Q: What does HSEsol give for a Br atom occupying a Se lattice site (BrSe) in Cu2HgSnSeTe3 (space group Cm, no. 8) (1 in every 4 substituted)?
A: The density of states within about 0.4 eV of the Fermi level is 0.097 states/eV per atom.

Q: What does r2SCAN meta-GGA give for Ru substituting for Cu in chalcopyrite CuGaTe2 (space group I-42d) (1 in 10)?
A: The lattice constant a is 6.043 Å, the lattice constant c is 12.05 Å, the mean distance from the doped site to its 4 nearest neighbours is 2.626 Å and the change in volume per atom is 0.601 %.

Task: estimate the HISS result for neutral antisite Hf on the Sc sublattice (HfSc) in ScHf2Pt2 (space group P4/mbm, no. 127) (30-atom simulation cell).
Answer: density of states within about 0.4 eV of the Fermi level 0.634 states/eV per atom

Task: estimate the r2SCAN+rVV10 result for a Fe atom occupying a Pt lattice site (FePt) in ZrPtSi (space group P6_3mc, no. 186) (1 in every 12 substituted).
Answer: density of states within about 0.4 eV of the Fermi level 0.270 states/eV per atom